DFT results

- CaCu5-type YFe5 (space group P6/mmm): DFT (r2SCAN) decomposition energy ΔEd (compound minus competing phases) 21 meV per atom, electronic density of states at the Fermi level N(EF) 0.81 per eV per atom